LiLuF4 (I41/a) | PBE0 | magnetization M: 0.00 μ_B/atom
rhombohedral FeCoO₃ (R3c) | DFT (r2SCAN) | formation enthalpy: -1.45 eV atom⁻¹
CsLi2Bi (R-3m) | hybrid DFT (HSE06) | computed min. direct gap: 0.74 eV
Sc2Sn (Pnma) | DFT-PBE | formation enthalpy: -0.58 eV atom⁻¹